DFT results

When Mg4Se3Te in Cm is calculated with DFT (PBE), the computed band gap is 2.16 eV.
When BiSbS3 in Immm (6 GPa) is calculated with rev-vdW-DF2, the density of states within about 0.2 eV of the Fermi level is 0.316 states/eV per atom.